Within r2SCANh, CuZn₂₃Mo₇TcN₃₂ (space group Cm) is found to have a calculated band gap including spin-orbit coupling of 1.89 eV and a formation energy with respect to competing phases of 15 meV/atom.
SrNb2Se4 (space group Pbcn) was studied in r2SCAN+rVV10, where its mass per unit volume equals 5.86 g/cm^3, its formation energy with respect to competing phases equals 41 meV/atom and its cohesive energy per atom equals 5.14 eV atom⁻¹.
Within r2SCAN+rVV10, K₁₆Cd₈OTe₁₅ (space group Pmc2₁) is found to have a mass per unit volume of 3.89 g/cm^3, a formation energy with respect to competing phases of 31 meV/atom and a cohesive energy per atom of 2.67 eV atom⁻¹.
BiAuS₂ (space group P3₁21) was studied in r2SCAN+rVV10, where its calculated direct gap E_g^dir equals 1.07 eV.
Cu2HgSiO4 (space group I-42m) was studied in r2SCAN+rVV10, where its average volume per atom equals 12 Å³/atom.
Within r2SCAN meta-GGA, ZnSc2Se4 (space group Fd-3m) is found to have a shear modulus of 30 GPa and an E-modulus of 78 GPa.
Within r2SCAN meta-GGA, Ba₄Zr₄O₁₁ (space group P4/mmm) is found to have a shear modulus of 86 GPa and an E-modulus of 216 GPa.
Hf₇O₁₃(CO₃) (space group P2₁) was studied in r2SCAN meta-GGA, where its magnetization M equals 0.0 μ_B/atom.
Within r2SCAN meta-GGA, Li3Y4AgSe2S6 (space group R-3m) is found to have an average volume per atom of 21 Å³/atom.
a Pd₂₉Tl₇(001) slab (space group Pmm2) was studied in PET-MAD, on structures that it relaxed and DFT didn't (remark: on the Pd5Tl side of (001), next to Pd), where its E_a(H₂O(g) dissociative adsorption, MLIP//MLIP) equals 0.27 eV, its activation energy for H₂O* dissociation (ML potential energies and geometries) equals 0.76 eV, its E_TS for H₂O dissociation (relaxed and evaluated with an ML potential) equals 0.27 eV and its machine-learned force field (MLFF) energy of side-by-side H₂O dissociation products at MLFF-optimized geometries equals -0.36 eV.
a Bi₅Ti₂Ta₁₅Nb₂O₅₄(001) slab (space group P1) was studied in r2SCAN meta-GGA (remark: may be polar), where its specific surface energy equals 1.1 J m⁻².
a Ti₂B₂C(011̄5) slab (space group R3̄m) was studied in r2SCAN meta-GGA, where its work function equals 4.4 eV.
Within r2SCAN meta-GGA, YFe₃GaB (space group P6/mmm) is found to have an enthalpy of formation of -0.3 eV atom⁻¹.
Within r2SCAN+rVV10, GeTeSe (space group Cc) is found to have a shear modulus of 11 GPa and an E-modulus of 28 GPa.
As measured, Cu7S4 (anilite, Pnma) has a density of 5.68 g/cm³ (calculated from X-ray cell). Cu₇S₄ (space group P6₃/mmc) (no spin) was studied in r2SCAN meta-GGA, where its mass per unit volume equals 5.08 g/cm^3, its cohesive energy per atom equals 3.73 eV atom⁻¹ and its N(E_F) equals 0.246 per eV per atom.
CsAg₇Bi₈F₃₂ (space group Imm2) was studied in r2SCAN0, where its average volume per atom equals 16 Å³/atom.